First-principles data

Q: What does r2SCAN+rVV10 give for orthorhombic dicalcium silicide?
A: The V/N is 27.3 Å³ per atom.

Q: What does r2SCAN give for the (11-21) surface plane of AgLa₃GeS₇ in #173?
A: The surface energy γ is 0.69 J/m2.

Task: estimate the evGW0 from r2SCAN result for Mg2TeO5 in C2/c.
Answer: evGW0 direct band gap 6.00 eV

Q: What does HSE06 give for Sr14Nb6O29 in P1 (no spin)?
A: The theoretical smallest direct band-gap energy Eg,dir is 5.23 eV and the theoretical density is 5.14 g/cm³.